DFT results

Compound & Symmetry & Method & Computed spin-orbit-corrected G0W0 minimum direct gap [eV] & Computed energy of the minimum direct gap above E$_{g}$ in G₀W₀ with SO coupling [eV] \\
\hline
MgCdSi2As4 & I-4 & G₀W₀@r2SCAN (with r2SCAN's spin-orbit coupling added) & 2.05 & 0.00 \\